{"formula": "rutile-type iridium(IV) oxide", "case": "(110) surface plane, film thickness 6.3 Å", "xc": "DFT-PBEsol", "density of states within about 0.2 eV of the Fermi energy [states/eV per atom]": 0.635}
{"formula": "BeZnO2", "sg": "I-42d", "case": "(110) surface plane, film thickness 4.5 Å", "xc": "DFT (LDA)", "electron affinity χ [eV]": 3.9}
{"formula": "CdMnTe2", "sg": "Pmn21", "xc": "DFT-PBE", "remark": "not the ground state", "mean atomic volume [Å3/atom]": 34}
{"formula": "MgZnSnSiO6", "sg": "R3", "xc": "rigid-ion Morse (force field)", "elastic tensor component C44 [GPa]": 41.79, "highest Γ-point phonon frequency of the simulation cell [cm-1]": 834.2, "formation energy referenced to the R3 phases of MgZnSn2O6 and MgZnSi2O6 [meV/atom]": 29.97, "Poisson's ratio (Hill)": 0.308, "polycrystalline longitudinal sound velocity [km/s]": 6.734, "polycrystalline shear wave velocity [km/s]": 3.549}